Al0.75Sc0.25N, layered hexagonal, buckling suppressed by constraint, Si dopant on 6.25% and compensating V_cation on 2.08% of cation sites, clamped to the wurtzite phase's (0001) plane at +2% biaxial strain, one quasi-random Al32Sc12Si3N48 cell
functional: DFT-LDA
remark: not checked against measurements
relative energy with respect to the wurtzite film: 127.3 meV per formula unit

gallium zinc oxide (amorphous, 1 Ga per 5 Zn), 9 O atoms (those within 4 Å of the defect) at an O vacancy (charge +2; the missing O was bonded to 1 Ga and 2 Zn; nearest metals Zn at 1.8 Å, Zn at 1.8 Å, Ga at 2.9 Å, Zn at 3.1 Å and Zn at 3.5 Å)
functional: r2SCAN meta-GGA
remark: not checked against measurements; a learned potential made the glass; without the cell's charged background, about 0.2 eV higher per unit of positive charge
mean O 1s ΔBE (initial state, same atoms, defective minus defect-free): 0.20 eV

am-HfO2 with a surface F concentration of 6.7 at./nm², F atom (bonded to Mo; one of 3 alike) of intact adsorbed MoF6, coverage 0.84 per nm²
functional: r²SCAN+rVV10
remark: one small patch, and a learned potential made the glass; the surface is metastable, as it has a lower form; a bond of the surface opens
bond distance R(F–Mo): 1.85 Å
Δz above the uppermost heavy atom of the adsorbate-free surface: -0.3 Å

amorphous InGaZnO4 of low density (5.53 g/cm³), metal with a share of the trapped electrons at an O vacancy holding one H (charge -1; with two electrons trapped on metals)
functional: r²SCAN ΔSCF
remark: not checked against measurements; a learned potential made the glass; some sites may ionize in a larger cell; some sites include a lasting rearrangement of the glass; most sites are probably less stable than at charge +1
1σ spread of the Ga 2p core-level binding-energy shift over 5 sites where that atom is Ga: 0.31 eV

single Co adatom on the Cu_0.75Ni_0.25 top layer of Cu(111)
functional: RPBE
remark: not checked against measurements; the added element's arrangement is assumed
lowest hopping diffusion barrier: 0.331 eV

BSG dielectric containing four boron atoms per 15 silicon atoms (represented by Si30B8O72), reaction Si-O + HCl → Si-Cl + H-O of one molecule with one Si-O bond, at one 1.62 Å bond picked for a low transition state, with the attacked Si bonded to 4 O, and the leaving O to 1 B and 1 Si at an angle of 136° to the bond
functional: r²SCAN on r²SCAN+rVV10 geometries
remark: not checked against measurements; the glass is a bond-switching model
encounter complex energy relative to the infinitely separated molecule and glass: -0.08 eV

(La, Ga) co-substituted perovskite BaTiO3 (2 La on Ba sites and 2 Ga on Ti sites per 8 formula units), one quasi-random cell, stress-free, space group Cm, pseudocubic axes a ≤ b ≤ c
functional: r²SCAN+rVV10
remark: not checked against measurements
lattice parameter along the a axis: 3.954 Å
b-axis length: 3.971 Å
unit-cell dimension c: 3.971 Å
unit-cell volume per formula unit (V/Z): 62.36 Å3
mean bridging-anion bond angle between neighbouring octahedra: 174.5 deg
maximum deviation of the cell angles from 90°: 0.1 deg

otherwise hydrogen-terminated Si(110) surface, band of the symmetric C-H stretch of CH3 bonded to Si (one mode per cell) at the reacting site after the step SiH3CH3(g) → SiH3* + CH3* (at two bonded surface atoms (bare Si and bare Si)), 1.3 nm² cell
functional: GGA-PBEsol
remark: not checked against measurements; the product may have lower forms
infrared band strength per cell for out-of-plane polarisation: 1.7 km/mol

diamond (C), silicon-nitrogen pair (Si_C–N_C), charge 0, spin 1/2, about Cs symmetry, nucleus: C with 4 C at 1.48 to 1.55 Å, 1.48 Å from the atom with the most spin, mean of 2 alike
functional: HSE06 hybrid DFT
¹³C hyperfine A-tensor eigenvalue closest to zero: -24.4 MHz
intermediate-magnitude principal value of the ¹³C hyperfine tensor: -26.9 MHz
principal ¹³C hyperfine coupling constant of largest magnitude: -28.0 MHz
part of the ¹³C hyperfine constant a_iso due to core-electron spin polarization: 3.22 MHz

alpha-quartz SiO2 (#154), sodium-magnesium pair (Na_i–Mg_Si), charge 0, spin 1/2, about C1 symmetry, nucleus: O with 1 Si at 1.64 Å, 1 Mg at 1.97 Å and 1 Na at 2.46 Å, with the most spin
functional: HSE06 hybrid DFT
principal component of A(¹⁷O) with the smallest absolute value: 25.6 MHz
intermediate-magnitude principal value of the ¹⁷O hyperfine tensor: 26.5 MHz
principal component of A(¹⁷O) with the largest absolute value: -224 MHz
core-polarisation term of the isotropic ¹⁷O HFCC: 70.0 MHz

TaSi2 (P6222), free-standing 0.43 nm thick (10-11) film, 11 atomic layers, both faces Si-terminated and cut 0.67 Å above the next Si layer
functional: r2SCAN meta-GGA
remark: magnetic here, unlike the bulk, perhaps spuriously; functionals differ widely on its moments
density of states at the Fermi level: 0.344 states/(eV atom)

bare monoclinic ZrO2(-111), O atom (bonded to H and C, and to Zr of the surface; donating an H bond to O) of intact adsorbed EtCOOH, coverage 0.75 per nm²
functional: r²SCAN ΔSCF on r²SCAN+rVV10 geometries
remark: not checked against measurements; at best metastable, as a reacted form is lower; a bond of the surface opens
core-level O 1s binding-energy shift (relative to O bonded to H and C in gaseous EtCOOH): -2.45 eV
initial-state part of the O 1s shift (relative to O bonded to H and C in gaseous EtCOOH): -0.19 eV
final-state (screening) part of the O 1s shift (relative to O bonded to H and C in gaseous EtCOOH): -2.26 eV

GaP, molybdenum dopant on a gallium site, in its lowest form at each charge
functional: HSE06 hybrid DFT
remark: not checked against measurements
(1-/0) CTL above the VBM: 1.46 eV
pressure dependence of the (0/-1) level above E_V, d(E_T − E_V)/dP: -7 meV/GPa
d(E_C − E_T)/dp, 0/-1 level: -13 meV/GPa

ZrN (Fm-3m), interstitial B, most stable site, B takes a site of N and pushes that atom out, B next to 1 N, host N displaced off the lattice sites, B taken from B2H6 with release of H2
functional: RPBE on rescaled r²SCAN geometries
remark: not checked against measurements
dissolution energy neglecting zero-point vibrations: 3.54 eV
impurity solution energy after r2SCAN zero-point correction: 3.24 eV

beta-Ga2O3, vacancy-magnesium pair (V_Ga–Mg_Ga), on the Ga site with 4 O neighbours at a mean 1.84 Å and the Ga site with 4 O neighbours at a mean 1.84 Å, net spin 1 μB at charge +1 and 2 μB at charge 0, in a metastable form at charge 0
functional: HISS
remark: the same atoms are lower as another defect; one charge is never the lowest (negative U); the pair isn't bound at some charges
mass-weighted displacement ΔQ between charge states +1 and 0: 4.28 amu^½ Å
maximum atomic displacement between charge states +1 and 0: 0.65 Å

Ru(10-10) with 1.1 Cl/nm² on the terrace, etch step *RuCl2 + *Cl → RuCl3(g) (the Ru is an adatom, and takes Cl from the terrace), 0.92 nm² cell
functional: RPBE//r²SCAN+rVV10
remark: not checked against measurements; its electronic state is in doubt; r2SCAN+rVV10's magnetism here may be an artefact
E_a: 0.44 eV
reverse barrier from the adsorbed products: -0.02 eV

the reaction PO* → O* + P* on Rh(100)
functional: r²SCAN+rVV10//rev-vdW-DF2
remark: not checked against measurements
energy of reaction with all species adsorbed separately: -0.08 eV

NbAl3 (#139), D022 structure, in tension along [111], other stresses relaxed
functional: r2SCAN meta-GGA
remark: past the first instability in r2SCAN
ε_trans (⊥ load, ⊥ [1-10]) at ε_axial = +30%: -6.8 %

SnO2 with an amorphous structure, reaction Sn-O + H2 → Sn-H + H-O of one molecule with one Sn-O bond, lowest found in a search over such bonds
functional: PBE0-D3(BJ) on r²SCAN+rVV10 geometries
remark: barely checked against measurements; a learned potential made the glass; probably about 0.2 eV too low, to judge by coupled cluster on molecules; the search is unsure in glasses with a metal; reducing the cations instead may be far more favourable; the attacked bond doesn't fully break; the H passes by way of another atom
energy of the transition state with respect to the separated reactants (free molecule and glass): 0.32 eV

zircon-type HfSiO4, vanadium dopant on a hafnium site, net spin 0 μB at charge +1 and 1 μB at charge 0
functional: r2SCAN meta-GGA
remark: such values missed their lab check
emission linewidth at 0 K for electron capture by the +1 charge state: 0.52 eV

bare GaN(10-10), C atom (in C4H10AlO; bonded to 3 H and Al) of reacted AlMe2(OiPr) (split into C4H10AlO (on Ga and N) and CH3 (on Ga)), coverage 1.01 per nm²
functional: PBEsol ΔSCF on r²SCAN+rVV10 geometries
remark: its lab check passed, but had no case like this; other products may be lower
C 1s BE (vs. E_vac of the adsorbate-free surface, one-point calibration to experiment): 288.88 eV

amorphous In-Ga-Zn oxide (In:Ga:Zn = 1:4:1), Ga atom (bonded to 4 O; 3.24 Å from the defect) at interstitial H (charge -1; as a hydroxyl; nearest metals Ga at 2.5 Å, In at 2.7 Å, In at 2.8 Å, In at 3.2 Å and Ga at 3.2 Å)
functional: r2SCAN meta-GGA
remark: such values missed their lab check; a learned potential made the glass; metals trap two of the electrons, and in HSE06 such forms are almost never as stable as charge +1
⁷¹Ga C_Q: 22.3 MHz
quadrupolar asymmetry: 0.42

extra O atom at an interstitial site near the amorphous SiO2/amorphous InGaZnO4 interface, 3.7 Å into the amorphous InGaZnO4 from interface 1, bonded to 1 O at charge +2, bonded to 2 Ga + 1 In at charge -2, Fermi level at the VBM of amorphous InGaZnO4, against O2 molecules
functional: HSE06 hybrid DFT
remark: one site in one model; the defect moves or rebonds away from this site; not checked against measurements
defect formation energy E_f for q = 0: 1.23 eV

lone aluminum adatom at a B step on Al(111) whose edge has copper in every second site
functional: transition-state theory on RPBE with r²SCAN+rVV10's prefactor
remark: the same calculation in r2SCAN+rVV10 missed its lab check on barriers; the added element's arrangement is assumed
single-path rate of adatom descent at the step via atomic exchange at 25 °C: 5.9e+08 s⁻¹
single-path rate of adatom descent at the step via atomic exchange at 100 °C: 3.3e+09 s⁻¹
single-path rate of adatom descent at the step via atomic exchange at 250 °C: 2.4e+10 s⁻¹
single-path rate of adatom descent at the step via atomic exchange at 400 °C: 7.1e+10 s⁻¹